Simulation summary

At the LDA level, AuF$_{6}$Li in R-3 (under biaxial strain of +1.6% in the (0001) plane) shows an energy relative to the unstrained cell of 1.125 meV/atom and a mean in-plane stress, positive in tension of 1.045 GPa.
According to PET-OMat-S (machine-learned potential), CNNbTa in P6$_{3}$mc (under biaxial strain of +1.6% in the (0001) plane, other dimensions fixed) has an energy relative to the unstrained cell of 11.41 meV/atom and a mean in-plane stress, positive in tension of 9.714 GPa.
At the SevenNet-l3i5 (machine-learned potential) level, Ge$_{4}$Pb$_{2}$SiSn in Amm2 (under biaxial strain of +1.5% in the (010) plane, other dimensions fixed) shows an energy relative to the unstrained cell of 4.775 meV/atom and a mean in-plane stress, positive in tension of 1.682 GPa.
At the SevenNet-0 (machine-learned potential) level, GeSn$_{3}$ in C2/m (+1.5% strain applied along the [100] axis) (remark: doubtful: it relaxed to a cell whose proportions differ from the given one's by over 8%) shows an energy relative to the unstrained cell of 1.609 meV/atom and a uniaxial stress, positive in tension of 1.254 GPa.